Sc8P3NSe3 [R-3m]
functional: DFT (r2SCAN)
3d orbital population per Sc atom (occupied states): 1.8
E$_{F}$-referenced center of mass of the occupied Sc 3d partial DOS: -2.77 eV
3p orbital population per P atom (occupied states): 4.1
E$_{F}$-referenced center of mass of the occupied P 3p partial DOS: -3.49 eV
2p orbital population per N atom (occupied states): 4.3
E$_{F}$-referenced center of mass of the occupied N 2p partial DOS: -4.25 eV

YScTi$_{2}$Ge$_{2}$ [P4mm, #99]
functional: DFT (r2SCAN)
4d orbital population per Y atom (occupied states): 2.1
E$_{F}$-referenced center of mass of the occupied Y 4d partial DOS: -2.01 eV
3d orbital population per Sc atom (occupied states): 1.8
E$_{F}$-referenced center of mass of the occupied Sc 3d partial DOS: -1.46 eV
3d orbital population per Ti atom (occupied states): 2.9
E$_{F}$-referenced center of mass of the occupied Ti 3d partial DOS: -1.42 eV

Sc2MgTiO [P4/mmm]
functional: DFT (r2SCAN)
3d orbital population per Sc atom (occupied states): 2.0
E$_{F}$-referenced center of mass of the occupied Sc 3d partial DOS: -1.57 eV
3d orbital population per Ti atom (occupied states): 3.0
E$_{F}$-referenced center of mass of the occupied Ti 3d partial DOS: -1.19 eV
2p orbital population per O atom (occupied states): 5.0
E$_{F}$-referenced center of mass of the occupied O 2p partial DOS: -6.91 eV

Sr$_{2}$InSnO$_{6}$ [P2$_{1}$/c, #14]
functional: DFT (r2SCAN)
5s orbital population per In atom (occupied states): 0.5
E$_{F}$-referenced center of mass of the occupied In 5s partial DOS: -5.05 eV
5p orbital population per In atom (occupied states): 0.7
E$_{F}$-referenced center of mass of the occupied In 5p partial DOS: -2.76 eV
5s orbital population per Sn atom (occupied states): 0.6
E$_{F}$-referenced center of mass of the occupied Sn 5s partial DOS: -5.92 eV

YCuIn [P$\bar{6}$2m, #189]
functional: DFT (r2SCAN)
4d orbital population per Y atom (occupied states): 2.2
E$_{F}$-referenced center of mass of the occupied Y 4d partial DOS: -2.07 eV
3d orbital population per Cu atom (occupied states): 9.7
E$_{F}$-referenced center of mass of the occupied Cu 3d partial DOS: -3.28 eV
5s orbital population per In atom (occupied states): 1.2
E$_{F}$-referenced center of mass of the occupied In 5s partial DOS: -5.90 eV

Ni4GeSb [Cmcm]
functional: DFT (r2SCAN)
5s orbital population per Sb atom (occupied states): 1.6
E$_{F}$-referenced center of mass of the occupied Sb 5s partial DOS: -10.80 eV
5p orbital population per Sb atom (occupied states): 3.5
E$_{F}$-referenced center of mass of the occupied Sb 5p partial DOS: -5.15 eV

C4H5N3O5 [P-1]
functional: r2SCAN+rVV10
2p orbital population per C atom (occupied states): 2.2
centre of gravity of the occupied C 2p states with respect to the top of the valence band: -5.18 eV
1s orbital population per H atom (occupied states): 0.5
centre of gravity of the occupied H 1s states with respect to the top of the valence band: -7.09 eV
2p orbital population per O atom (occupied states): 4.6
centre of gravity of the occupied O 2p states with respect to the top of the valence band: -3.26 eV

Ca$_{2}$Au$_{4}$InGa$_{3}$ [P$\bar{4}$m2, #115]
functional: DFT (r2SCAN)
5d orbital population per Au atom (occupied states): 9.6
E$_{F}$-referenced center of mass of the occupied Au 5d partial DOS: -5.13 eV
5s orbital population per In atom (occupied states): 1.3
E$_{F}$-referenced center of mass of the occupied In 5s partial DOS: -5.83 eV
5p orbital population per In atom (occupied states): 2.4
E$_{F}$-referenced center of mass of the occupied In 5p partial DOS: -3.35 eV

BaCo$_{2}$(AsO$_{4}$)$_{2}$ [P$\bar{1}$, #2]
functional: r2SCAN+U
5p orbital population per Ba atom (occupied states): 5.9
centre of gravity of the occupied Ba 5p states with respect to the top of the valence band: -10.96 eV
3d orbital population per Co atom (occupied states): 7.2
centre of gravity of the occupied Co 3d states with respect to the top of the valence band: -2.51 eV
4s orbital population per As atom (occupied states): 0.5
centre of gravity of the occupied As 4s states with respect to the top of the valence band: -8.91 eV

MnP$_{2}$O$_{6}$ [C2/c, #15]
functional: r2SCAN+U
3d orbital population per Mn atom (occupied states): 5.1
centre of gravity of the occupied Mn 3d states with respect to the top of the valence band: -1.83 eV
3p orbital population per P atom (occupied states): 1.1
centre of gravity of the occupied P 3p states with respect to the top of the valence band: -7.01 eV
2p orbital population per O atom (occupied states): 5.0
centre of gravity of the occupied O 2p states with respect to the top of the valence band: -4.39 eV

Ta$_{5}$VW$_{2}$ [I4/mmm, #139]
functional: DFT (r2SCAN)
5d orbital population per Ta atom (occupied states): 4.0
E$_{F}$-referenced center of mass of the occupied Ta 5d partial DOS: -1.93 eV
3d orbital population per V atom (occupied states): 3.8
E$_{F}$-referenced center of mass of the occupied V 3d partial DOS: -1.33 eV
5d orbital population per W atom (occupied states): 5.0
E$_{F}$-referenced center of mass of the occupied W 5d partial DOS: -2.09 eV

ScHfZnAl [P4mm, #99]
functional: DFT (r2SCAN)
3d orbital population per Sc atom (occupied states): 2.1
E$_{F}$-referenced center of mass of the occupied Sc 3d partial DOS: -1.88 eV
5d orbital population per Hf atom (occupied states): 3.4
E$_{F}$-referenced center of mass of the occupied Hf 5d partial DOS: -2.19 eV
3d orbital population per Zn atom (occupied states): 9.9
E$_{F}$-referenced center of mass of the occupied Zn 3d partial DOS: -7.57 eV

CsRbAgP [Ama2, #40]
functional: r2SCAN+rVV10
5p orbital population per Cs atom (occupied states): 5.9
centre of gravity of the occupied Cs 5p states with respect to the top of the valence band: -9.56 eV
4p orbital population per Rb atom (occupied states): 6.0
centre of gravity of the occupied Rb 4p states with respect to the top of the valence band: -12.39 eV
4d orbital population per Ag atom (occupied states): 9.8
centre of gravity of the occupied Ag 4d states with respect to the top of the valence band: -4.14 eV

RbMg4Mn6O15 [Im-3m]
functional: r2SCAN+U
4p orbital population per Rb atom (occupied states): 6.0
E$_{F}$-referenced center of mass of the occupied Rb 4p partial DOS: -10.45 eV
3d orbital population per Mn atom (occupied states): 4.9
E$_{F}$-referenced center of mass of the occupied Mn 3d partial DOS: -4.80 eV
2p orbital population per O atom (occupied states): 5.1
E$_{F}$-referenced center of mass of the occupied O 2p partial DOS: -4.16 eV

Ni$_{2}$VGa [P4/mmm, #123]
functional: DFT (r2SCAN)
3d orbital population per Ni atom (occupied states): 8.8
E$_{F}$-referenced center of mass of the occupied Ni 3d partial DOS: -2.50 eV
3d orbital population per V atom (occupied states): 3.9
E$_{F}$-referenced center of mass of the occupied V 3d partial DOS: -2.14 eV
4s orbital population per Ga atom (occupied states): 1.1
E$_{F}$-referenced center of mass of the occupied Ga 4s partial DOS: -7.88 eV

C$_{12}$H$_{7}$Cl$_{4}$NO$_{2}$S [P$\bar{1}$, #2]
functional: r2SCAN+rVV10
2p orbital population per N atom (occupied states): 3.9
centre of gravity of the occupied N 2p states with respect to the top of the valence band: -5.59 eV
3p orbital population per S atom (occupied states): 1.5
centre of gravity of the occupied S 3p states with respect to the top of the valence band: -7.81 eV
3p orbital population per Cl atom (occupied states): 5.0
centre of gravity of the occupied Cl 3p states with respect to the top of the valence band: -3.24 eV

NaLa$_{2}$RhO$_{6}$ [P2$_{1}$/c, #14]
functional: DFT (r2SCAN)
2p orbital population per O atom (occupied states): 4.8
centre of gravity of the occupied O 2p states with respect to the top of the valence band: -2.67 eV

nickel(III) phosphate [C2]
functional: r2SCAN+U
3d orbital population per Ni atom (occupied states): 8.0
E$_{F}$-referenced center of mass of the occupied Ni 3d partial DOS: -3.57 eV
3p orbital population per P atom (occupied states): 1.0
E$_{F}$-referenced center of mass of the occupied P 3p partial DOS: -5.37 eV
2p orbital population per O atom (occupied states): 5.0
E$_{F}$-referenced center of mass of the occupied O 2p partial DOS: -3.24 eV

Rb$_{2}$U$_{3}$TcO$_{12}$ [R$\bar{3}$m, #166]
functional: DFT (r2SCAN)
4d orbital population per Tc atom (occupied states): 4.6
centre of gravity of the occupied Tc 4d states with respect to the top of the valence band: -3.45 eV
2p orbital population per O atom (occupied states): 4.6
centre of gravity of the occupied O 2p states with respect to the top of the valence band: -3.34 eV

Na3Mn3CrSe8 [R-3m]
functional: DFT (r2SCAN)
3d orbital population per Mn atom (occupied states): 5.3
E$_{F}$-referenced center of mass of the occupied Mn 3d partial DOS: -3.56 eV
3d orbital population per Cr atom (occupied states): 4.7
E$_{F}$-referenced center of mass of the occupied Cr 3d partial DOS: -2.19 eV
4p orbital population per Se atom (occupied states): 4.8
E$_{F}$-referenced center of mass of the occupied Se 4p partial DOS: -2.89 eV

C10H14B2Cl4N2O4Pt [P-1]
functional: r2SCAN+rVV10
3p orbital population per Cl atom (occupied states): 5.5
centre of gravity of the occupied Cl 3p states with respect to the top of the valence band: -2.46 eV

C$_{8}$H$_{16}$CaO$_{9}$P$_{2}$ [C2/c, #15]
functional: r2SCAN+rVV10
2p orbital population per O atom (occupied states): 5.1
centre of gravity of the occupied O 2p states with respect to the top of the valence band: -3.62 eV

TiWMnFe [F-43m]
functional: DFT (r2SCAN)
3d orbital population per Fe atom (occupied states): 6.8
E$_{F}$-referenced center of mass of the occupied Fe 3d partial DOS: -2.35 eV

HfZrTiNiPd$_{3}$As$_{4}$ [Pm, #6]
functional: DFT (r2SCAN)
4p orbital population per As atom (occupied states): 3.8
E$_{F}$-referenced center of mass of the occupied As 4p partial DOS: -4.19 eV